Computed values

GeSc2Te4 (I-4m2), (100) surface, 5.8 Å film
functional: HSE06
calculated smallest direct gap: 1.761 eV

orthorhombic TiSiO₄ (#65)
functional: AM05
calculated smallest direct gap: 1.029 eV

tetragonal Si₅C (100) surface (#119), hydrogen-terminated film, 3.6 Å thick
functional: PBE+D3
calculated smallest direct gap: 0.997 eV

cubic RuTe₂ (#205)
functional: PBE
remark: doubtful: the gap is so narrow that the bands may be crossed or inverted
calculated smallest direct gap: 0.339 eV